Calculated properties

- Ti:HfO<sub>2</sub> in the non-polar Pbcn phase, 6.25% Ti on cation sites, no applied stress, one SQS realization with cell contents Hf<sub>30</sub>Ti<sub>2</sub>O<sub>64</sub>: DFT-LDA (remark: not checked against measurements) shortest edge of the pseudocubic cell 4.862 Å, middle edge of the pseudocubic cell 5.125 Å, longest edge of the pseudocubic cell 5.628 Å
- Pd [Fm-3m], coherent twin boundary on (111), under 3% compressive strain along the plane's normal, counting the work against that constant stress: r2SCAN meta-GGA (remark: not checked against measurements) fault energy 99.5 mJ/m²
- gaseous GaMe(SMe)⁺, singlet, cation of: (methanethiolato)(methyl)gallium: ωB97X-D3(BJ) zero-point energy 2.064 eV
- surface reaction CHCC_ads → CCC_ads + H_ads on CoAl(110), Al/Co termination: RPBE//rev-vdW-DF2 (remark: the program warned about an electronic state) activation barrier from the adsorbed reactant 0.69 eV
- polar dissociation of an isolated HfHF<sub>2</sub> molecule to HfF<sub>2</sub>⁺ and H⁻ by electron impact: B2GP-PLYP-D3(BJ)//ωB97X-D3(BJ) (remark: not checked against measurements) thermochemical threshold energy at 0 K 10.07 eV
- gas-phase dissociative electron attachment e⁻ + RhCp(chd) → RhCp⁻ + chd, chd: 1,3-cyclohexadiene: B2GP-PLYP-D3(BJ)//ωB97X-D3(BJ) (remark: not checked against measurements) thermochemical threshold energy at 0 K 3.26 eV
- F⁻-induced Ge–O bond scission in the GeO<sub>2</sub> model cluster Ge(OH)F<sub>2</sub>-OGe(OH)<sub>3</sub> in water, 3 additional explicit waters, etchant concentration 1 mol/L, associative mechanism, alternative to the lowest-energy path located: ωB97M-V/C-PCM//B3LYP-D4 (remark: this method missed its lab check) Gibbs energy barrier at 25 °C (largest rise from the reactants or any minimum reached first) 32.5 kJ/mol
- clean Ru(0001) surface, O atom (in CO; bonded to C) of the adsorbed product of the step Ni(CO)4 → Ni(CO)3* + CO*, at a coverage of 0.99/nm²: RPBE ΔSCF on r2SCAN+rVV10 geometries (remark: its lab check passed, but had no case like this; the product may have lower forms) core-level O 1s binding energy (from the Fermi level, calibrated to one measured line) 531.67 eV
- the gas-phase reaction Ti(OEt)4 + H2 → TiH(OEt)3 + EtOH: ωB97M-V//PBE0-D3(BJ) (remark: not checked against measurements) reaction enthalpy at 298 K 131.1 kJ/mol, Gibbs energy of reaction at 298 K and 1 bar 116 kJ/mol, Gibbs energy of reaction at 500 K and 1 bar 103 kJ/mol, Gibbs energy of reaction at 700 K and 1 bar 91 kJ/mol
- second intermediate formed during Si–N scission of the Si3N4 model cluster Si(NHSiH<sub>3</sub>)(NH<sub>2</sub>)<sub>2</sub>-NHSiH<sub>3</sub> by HF<sub>2</sub>⁻ in water, 3 further explicit waters, etchant at 1 mol/L, associative path; at this point: adduct: ωB97M-V/SMD//B3LYP-D4 Si-N Wiberg bond order (bond to the leaving group) 0.55, intrinsic atomic orbital charge on the central Si 1.76 e, intrinsic atomic orbital charge on the leaving N -1.02 e, Si-F Wiberg bond order (new bond) 0.45
- the reaction cyclo[CH(Si)CHCHCHCH]* → (Cp)* + Si* on Si-terminated TaSi2(10-12): harmonic transition-state theory on RPBE//rev-vdW-DF2 log10 of the forward rate constant in s⁻¹ (200 °C) 4.6, log10 of the forward rate constant in s⁻¹ (300 °C) 6.3, log10 of the forward rate constant in s⁻¹ (400 °C) 7.5, log10 of the backward rate constant in s⁻¹ (300 °C, per site at unit coverages) 7.1
- Si(CH<sub>3</sub>)<sub>2</sub>(CHCH<sub>2</sub>)/Cu(111): RPBE//rev-vdW-DF2 (remark: the same calculation in rev-vdW-DF2 missed its lab check) formation energy (against CH4(g), SiH4(g) and H2(g)) 3.69 eV